[PBEsol] CrMnAl2(110) surface (P4mm), thickness t = 4.1 Å (remark: doubtful): magnetic moment per atom = 0.04 μB/atom
[r²SCAN+rVV10] Cd4GeSe6 (Cc), P incorporated on the Se sublattice (site 1 of 6), 1 out of 24: total spin magnetic moment of the cell = 1 Bohr magnetons, highest spin moment of any atom = 0.407 Bohr magnetons
[PBEsol] Fe5Co3 (R-3m), Mn incorporated on the Fe sublattice (next to 8 Fe), 1 out of 20: electronic DOS in a window of about ±0.4 eV centered on the Fermi energy = 0.757 states/eV per atom, spin polarisation of the electronic states near the Fermi level = -22.83 %, total spin magnetic moment of the cell = 71.78 Bohr magnetons, highest spin moment of any atom = 2.743 Bohr magnetons
[MEAM (force field)] Co4Pt3 (I4/mmm): cell volume per atom = 13.1 Å³ per atom
[HSE06] YHOSe (P21/m), (110) surface, 12.5 Å film: ionization potential = 4.25 eV
[LDA] Hf4Ru5Sn (P4/mmm), (101) surface, 9.5 Å film (remark: doubtful: it includes the strain energy of another functional's geometry): surface energy = 3.11 J m-2
[r2SCAN] Ti2Ge(001) surface (P4/nmm), thickness t = 14.2 Å: average nearest-neighbor distance = 2.617 Å, separation of the film's two opposite outermost atomic planes = 11.57 Å, smallest interatomic separation = 2.614 Å
[HSE06] LaAgZn2(100) surface (Pnma), thickness t = 10.5 Å (remark: doubtful: it includes the strain energy of another functional's geometry): surface energy = 1.01 J m-2
[PBEsol] ordered Mg0.375Cd0.375Zn0.25O (C2/m), Al incorporated on the Zn sublattice, 1 out of 4: computed max. energy gap near E_F = 1.035 eV, computed energy gap between occupied and unoccupied states = 0.000 eV
[rVV10] SnTe (Pnma), two-dimensional structure, thickness of 3 layers: ionization potential = 4.37 eV
[r2SCAN] YNi2Zn4, thin (100)-oriented layer, thickness: approx. 10 Å, indexing: ordered cell, substitution: Mg for outermost Zn: electronic DOS in a window of about ±0.2 eV centered on the Fermi energy = 0.665 states/eV per atom
[PBEsol] Hf2TiSiC4(11-20) surface (P3m1), thickness t = 8.5 Å: EA = 2.91 eV
[PET-OMat-S (machine-learned potential)] MoFeRh14 (P4/mmm), neutral Rh-site vacancy (site 1 of 5), pure-element reservoirs, 32-atom supercell: energy of formation = 1.65 eV
[PBEsol] SrCa2Te3(010) surface (Immm), thickness t = 12.8 Å: surface energy = 0.33 J m-2
[r²SCAN+SOC] Y2ScZn(110) surface (P4mm), thickness t = 4.8 Å: WF = 3.07 eV
[HSE06] CaLaZn(110) surface (I4mm), thickness t = 5.1 Å (remark: doubtful: it includes the strain energy of another functional's geometry): surface energy = 0.68 J m-2
[r²SCAN+rVV10] ordered Ta0.5Nb0.5NiAl2(010) surface (Cm), thickness t = 9.4 Å: WF = 4.36 eV
[r2SCAN] Cr4NiGaS8 (F-43m): electronic DOS in a window of about ±0.4 eV centered on the Fermi energy = 0.248 states/eV per atom, spin polarisation of the electronic states near the Fermi level = -82.09 %, highest spin moment of any atom = 2.873 Bohr magnetons
[BEEF-vdW] Rb2MnF5 (P4/mmm), Ge incorporated on the Mn sublattice, 1 out of 4 (remark: doubtful: the moment doesn't fit the electron count, so bands are partly filled on this k-mesh): total spin magnetic moment of the cell = 4.453 Bohr magnetons, highest spin moment of any atom = 4.169 Bohr magnetons
[r²SCAN+rVV10] Ti5WCo4 (P4/mmm), (110) surface, 8.5 Å film: electronic DOS in a window of about ±0.2 eV centered on the Fermi energy = 0.841 states/eV per atom
[r²SCAN+SOC] AmI2(001) surface (P2_1/c), thickness t = 7.6 Å (remark: doubtful: it includes the strain energy of another functional's geometry): surface energy = 0.26 J m-2
[MACE-MPA-0+D3(BJ) (machine-learned potential)] KLiMgO2(100) surface (C2/m), thickness t = 9.3 Å: surface energy = 1.01 J m-2
[MACE-MPA-0 (machine-learned potential)] La2Y3LuO9 (P3m1), neutral Y vacancy (site 2 of 3), 45-atom cell, from the pure elements: energy of formation = 10.46 eV
[MACE-MPA-0 (machine-learned potential)] YRh7 (Fm-3m), Pd substituting for Rh (next to 12 Rh), 1 in 28: substitutional energy = 0.16 eV